First-principles data

## HfSi2C3 (Imm2)
PET-OMat-S (machine-learned potential) results
atomic volume: 12 Å3/atom

## In4GeS3 (I4/mmm)
PET-MAD-S 1.6 (machine-learned potential) results
atomic volume: 22 Å3/atom

## BaPdZn2Sn (Imm2), at p = 2 GPa
HSE results
atomic volume: 23 Å3/atom

## Fr2PI3Br2 (Cm)
GGA-PBEsol results
atomic volume: 44 Å3/atom

## Cd4S3Se (Cm)
r2SCAN+rVV10 results
atomic volume: 26 Å3/atom

## PtAu (R-3m)
r2SCAN+rVV10 results
atomic volume: 16 Å3/atom

## NaIn3P2Te2 (P-4m2), -3% (001) biaxial strain
GGA-PBEsol results
atomic volume: 30 Å3/atom

## ordered Mn3In0.5Ga0.5C (Fm-3m), uniaxially strained by -1% along [001]
HISS results
atomic volume: 15 Å3/atom